| crystal | case | functional | result |
|---|---|---|---|
| gaseous CF2BrI | name: bromodifluoroiodomethane | ωB97M-V//ωB97X-D3(BJ) | I 5p weight in the excess-electron MO of the relaxed anion 43 %; C 2s weight in the excess-electron MO of the relaxed anion 17 %; C 2p weight in the excess-electron MO of the relaxed anion 16 %; Br 4p weight in the excess-electron MO of the relaxed anion 12 %; F 2p weight in the excess-electron MO of the relaxed anion 6 %; excess-electron orbital weight outside the occupied free-atom shells (relaxed anion) 4 % |
| gaseous CBr2I2 | name: dibromodiiodomethane | ωB97M-V//ωB97X-D3(BJ) | I 5p weight in the excess-electron MO of the relaxed anion 48 %; C 2p weight in the excess-electron MO of the relaxed anion 19 %; C 2s weight in the excess-electron MO of the relaxed anion 16 %; Br 4p weight in the excess-electron MO of the relaxed anion 12 %; root-mean-square orbital radius r_rms of the excess electron (relaxed anion) 2.4 Å |
| gaseous GeMe2I2 | name: diiododimethylgermane | ωB97M-V//ωB97X-D3(BJ) | I 5p weight in the excess-electron MO of the relaxed anion 40 %; Ge 4p weight in the excess-electron MO of the relaxed anion 27 %; Ge 4s weight in the excess-electron MO of the relaxed anion 20 %; C 2p weight in the excess-electron MO of the relaxed anion 7 %; root-mean-square orbital radius r_rms of the excess electron (relaxed anion) 2.6 Å |
| gaseous SiCl2I2 | name: dichlorodiiodosilane | ωB97M-V//ωB97X-D3(BJ) | I 5p weight in the excess-electron MO of the relaxed anion 47 %; Si 3s weight in the excess-electron MO of the relaxed anion 28 %; Si 3p weight in the excess-electron MO of the relaxed anion 13 %; Cl 3p weight in the excess-electron MO of the relaxed anion 7 %; root-mean-square orbital radius r_rms of the excess electron (relaxed anion) 2.6 Å |
| gaseous PtI3 | name: platinum triiodide | ωB97M-V//ωB97X-D3(BJ) | I 5p weight in the excess-electron MO of the relaxed anion 53 %; Pt 5d weight in the excess-electron MO of the relaxed anion 47 %; root-mean-square orbital radius r_rms of the excess electron (relaxed anion) 2.3 Å |
| gaseous GaClI | name: chloroiodogallium | ωB97M-V//ωB97X-D3(BJ) | I 5p weight in the excess-electron MO of the relaxed anion 38 %; Ga 4s weight in the excess-electron MO of the relaxed anion 33 %; Ga 4p weight in the excess-electron MO of the relaxed anion 13 %; Cl 3p weight in the excess-electron MO of the relaxed anion 13 %; root-mean-square orbital radius r_rms of the excess electron (relaxed anion) 2.4 Å |
| gaseous GeMeI2 | name: diiodo(methyl)germanium | ωB97M-V//ωB97X-D3(BJ) | I 5p weight in the excess-electron MO of the relaxed anion 35 %; Ge 4p weight in the excess-electron MO of the relaxed anion 31 %; Ge 4s weight in the excess-electron MO of the relaxed anion 20 %; C 2p weight in the excess-electron MO of the relaxed anion 9 %; root-mean-square orbital radius r_rms of the excess electron (relaxed anion) 2.3 Å |
| gaseous IF5 | name: iodine pentafluoride | ωB97M-V//ωB97X-D3(BJ) | I 5p weight in the excess-electron MO of the relaxed anion 49 %; F 2p weight in the excess-electron MO of the relaxed anion 44 %; I 5s weight in the excess-electron MO of the relaxed anion 4 %; root-mean-square orbital radius r_rms of the excess electron (relaxed anion) 1.7 Å |
| gaseous SiBrI2 | name: bromodiiodosilyl radical | ωB97M-V//ωB97X-D3(BJ) | I 5p weight in the excess-electron MO of the relaxed anion 37 %; Si 3p weight in the excess-electron MO of the relaxed anion 26 %; Si 3s weight in the excess-electron MO of the relaxed anion 24 %; Br 4p weight in the excess-electron MO of the relaxed anion 12 %; root-mean-square orbital radius r_rms of the excess electron (relaxed anion) 2.4 Å |
| gaseous SiF3I | name: trifluoroiodosilane | ωB97M-V//ωB97X-D3(BJ) | I 5p weight in the excess-electron MO of the relaxed anion 32 %; Si 3s weight in the excess-electron MO of the relaxed anion 32 %; Si 3p weight in the excess-electron MO of the relaxed anion 17 %; F 2p weight in the excess-electron MO of the relaxed anion 11 %; excess-electron orbital weight outside the occupied free-atom shells (relaxed anion) 6 %; root-mean-square orbital radius r_rms of the excess electron (relaxed anion) 2.1 Å |
| gaseous SnBrI3 | name: bromotriiodotin | ωB97M-V//ωB97X-D3(BJ) | I 5p weight in the excess-electron MO of the relaxed anion 56 %; Sn 5s weight in the excess-electron MO of the relaxed anion 32 %; Br 4p weight in the excess-electron MO of the relaxed anion 6 %; root-mean-square orbital radius r_rms of the excess electron (relaxed anion) 2.9 Å |
| gaseous CoOI2 | name: diiodooxocobalt | ωB97M-V//ωB97X-D3(BJ) | I 5p weight in the excess-electron MO of the relaxed anion 84 %; Co 3d weight in the excess-electron MO of the relaxed anion 11 %; O 2p weight in the excess-electron MO of the relaxed anion 5 %; root-mean-square orbital radius r_rms of the excess electron (relaxed anion) 2.6 Å |